When NiIrGa2 [P2_1] is calculated with r2SCAN+rVV10, the magnetic moment is 0.00 μB/atom.